First-principles data

Q: What does LAK on r2SCAN geometries give for a Ga atom (bonded to 5 O; 3.83 Å from the defect) at an O vacancy (charge +2; the missing O was bonded to 1 Ga and 2 Zn; nearest metals Zn at 1.9 Å, Zn at 2.0 Å, Ga at 2.2 Å, Zn at 3.3 Å and Ga at 3.5 Å) in low-density amorphous InGaZnO4 (5.24 g/cm³) (remark: such values missed their lab check; a learned potential made the glass)?
A: The ⁷¹Ga C_Q is 16.6 MHz.